DFT results

Task: estimate the PBEsol result for Ni substituting for Pt (site 1 of 2) in Ti6Pt7Al16 [Fm-3m] (1 in 7).
Answer: density of states within about 0.4 eV of the Fermi energy 0.365 states/eV per atom

Q: What does HLE17 give for neutral Ir on the Ca site in PdIrCa6Sr2 [Fm-3m] (40-site supercell)?
A: The density of states within about 0.4 eV of the Fermi energy is 0.776 states/eV per atom.